- BaSr9Be4Ti2N12 (P4/nmm): r²SCAN formation energy per atom -1.14 eV atom⁻¹
- K2Hf6P3Te6 (P-31m): r2SCAN+rVV10 formation energy per atom -1.24 eV atom⁻¹
- Gd3Si6N11 (P4bm): r²SCAN formation energy per atom -1.51 eV atom⁻¹
- CuZnAl2GeAs3S2 (C222): r²SCAN formation energy per atom -0.56 eV atom⁻¹
- RhBe (Pm-3m): r²SCAN formation energy per atom -0.63 eV atom⁻¹
- Sr13LuCu27PdO28 (P1): B3LYP formation energy per atom -1.63 eV atom⁻¹
- NaLi3Mg6W10N20 (Pmm2): r²SCAN formation energy per atom -0.93 eV atom⁻¹
- CsBaAu3 (Cmcm): r²SCAN formation energy per atom -0.61 eV atom⁻¹
- KBa2Pt8 (Cm), without spin polarization: r²SCAN formation energy per atom -0.56 eV atom⁻¹
- CsPd3PtTe2 (Amm2): r²SCAN formation energy per atom -0.46 eV atom⁻¹
- Au2NiAl (P4mm): r²SCAN formation energy per atom -0.28 eV atom⁻¹
- Li2CaTiO4 (I-42m): r²SCAN formation energy per atom -2.93 eV atom⁻¹
- NaLa2Sb2TeSeI (P4/nmm): r2SCAN+rVV10 formation energy per atom -1.55 eV atom⁻¹
- GaWN3 (Cc): r²SCAN formation energy per atom -0.31 eV atom⁻¹
- Ti9S10 (P6_3/mmc): r2SCAN+rVV10 formation energy per atom -1.65 eV atom⁻¹
- LiScZrSn2Ta2O13 (P2_1): HSE formation energy per atom -2.68 eV atom⁻¹
- La15ReO16Se4S8 (Pmm2): r²SCAN formation energy per atom -2.95 eV atom⁻¹
- Nb15O37 (Fmmm): r²SCAN formation energy per atom -2.87 eV atom⁻¹
- Ti8AlB18 (P6/mmm): r²SCAN formation energy per atom -0.99 eV atom⁻¹
- pyrochlore In2Ge2O7: r2SCAN+rVV10 formation energy per atom -1.92 eV atom⁻¹
- Al3Cr4TiO12 (R-3): r²SCAN formation energy per atom -2.81 eV atom⁻¹
- MgZnGeO4 (P4_122): HSE formation energy per atom -2.05 eV atom⁻¹
- CaNiP2O7 (P2_1/c): r2SCAN+U formation energy per atom -2.60 eV atom⁻¹
- low clinoenstatite MgSiO3: HSE formation energy per atom -2.93 eV atom⁻¹ [measured: formation enthalpy -1548.9 kJ/mol, or -3.2107 eV/atom (clinoenstatite, 298.15 K, HF solution calorimetry)]
- Mg3NF3 (Pm-3m): r²SCAN formation energy per atom -2.84 eV atom⁻¹
- Pt3Sb (I4/mmm): r²SCAN formation energy per atom -0.18 eV atom⁻¹
- Mg2GaO2(BO3) (Pbam): r²SCAN formation energy per atom -2.70 eV atom⁻¹
- BaCu6Al5 (I-42d): r²SCAN formation energy per atom -0.27 eV atom⁻¹
- Ca2CdO3 (Immm): r2SCAN+rVV10 formation energy per atom -2.64 eV atom⁻¹
- La4SnBiON (Pmn2_1): r²SCAN formation energy per atom -1.71 eV atom⁻¹
- Mg5Ta4O15 (P3): r²SCAN formation energy per atom -3.05 eV atom⁻¹
- LiMnScWO6 (R3): HSE formation energy per atom -2.53 eV atom⁻¹